Calculated properties

Al2Sn2O5 [I4/mmm]
functional: r2SCAN+rVV10
theoretical band gap: 1.69 eV

HfNbCu2 [P4mm]
functional: r²SCAN
remark: the magnetic order is undecided
net magnetic moment: 0.02 μB per atom

GdY3RuI5 [P1]
functional: r²SCAN
volume: 35.1 Å³ per atom

Ag3CuTeS [I213], (301) surface
functional: r2SCAN+rVV10
surface energy: 0.55 J/m²

MnFeN2 [I-42d]
functional: r²SCAN
shear modulus: 56 GPa
Young's modulus: 152 GPa

MgMn2N2 [P42/nmc]
functional: r²SCAN
formation energy: -0.57 eV per atom

Co3Ni3Cu [Pmma]
functional: r²SCAN
remark: the magnetic order is undecided
largest atomic moment: 2.04 μB
magnetisation: 1.21 T
size of the spin polarisation at Fermi level: 50 %
lead of parallel spins over the best other order: 0.0 meV per magnetic atom

InAlNbSe5 [P1]
functional: r2SCAN+rVV10
formation energy: -0.89 eV per atom

Pb2CrO5 [C2/m]
functional: r2SCAN+rVV10
net magnetic moment: 0.00 μB per atom

BiSc3O6 [P212121]
functional: r2SCAN+rVV10
volume: 12.6 Å³ per atom

CuFe5N4 [P1]
functional: r²SCAN
largest atomic moment: 3.06 μB
magnetisation: 0.00 T
lead of parallel spins over the best other order: -206 meV per magnetic atom

BaAuGaSe3 [P4/n]
functional: r²SCAN
formation energy: -1.15 eV per atom